compound & space group & system & functional & result \\
\hline
WPtCu & P4/nmm, tetragonal & (110) biaxial strain, ε = +2% & r²SCAN+D3(BJ)+SOC & density of states N(E) averaged over approximately E$_{F}$ ± 0.2 eV 0.431 states/eV per atom; strain energy 8.384 meV/atom; average in-plane stress (tensile positive) 4.584 GPa \\
MoAs$_{2}$ & C2/m, monoclinic & - & vdW-DF3-opt1 & density of states N(E) averaged over approximately E$_{F}$ ± 0.2 eV 0.377 states/eV per atom \\
ordered HgBr$_{0.5}$I$_{0.5}$ & P4$_{2}$cm, tetragonal & keeping the Au$_{2}$BrI lattice & r²SCAN+D3(BJ) & density of states N(E) averaged over approximately E$_{F}$ ± 0.2 eV 0.912 states/eV per atom \\
CaAlSi & P4/nmm, tetragonal & - & r2SCAN & density of states N(E) averaged over approximately E$_{F}$ ± 0.2 eV 0.590 states/eV per atom; ħω_p (directional average) 4.473 eV; ab-plane unscreened plasma frequency 4.966 eV; Drude plasma energy ħω_p along the c axis 3.272 eV; orientation-averaged ρλ product 14.05 10⁻¹⁶ Ω m²; ρ$_{0λ}$ within the basal plane 12.00 10⁻¹⁶ Ω m² \\
RhPt$_{2}$Sn & P4/mmm, tetragonal & +2.4% [110] uniaxial strain, lateral dimensions fixed & WC & density of states N(E) averaged over approximately E$_{F}$ ± 0.2 eV 0.662 states/eV per atom; ⟨v$_{F}$⟩ 2.853 10⁵ m/s \\
NiAgCu$_{3}$ & R3m, rhombohedral & - & vdW-DF-C09 & density of states N(E) averaged over approximately E$_{F}$ ± 0.2 eV 0.509 states/eV per atom; maximum local spin moment 0.069 μB \\
Ca$_{2}$IrPt$_{3}$ & R$\bar{3}$m, rhombohedral & - & PBEsol & density of states N(E) averaged over approximately E$_{F}$ ± 0.2 eV 0.418 states/eV per atom; arithmetic mean of the Voigt and Reuss shear moduli 77.93 GPa; modulus of elasticity (Hill average) 201.4 GPa; elastic modulus C$_{11}$ 268.5 GPa; elastic modulus C$_{12}$ 105.3 GPa; elastic modulus C$_{13}$ 103.2 GPa \\
HfNbC & Fmmm, orthorhombic & - & r²SCAN-L & density of states N(E) averaged over approximately E$_{F}$ ± 0.2 eV 0.482 states/eV per atom \\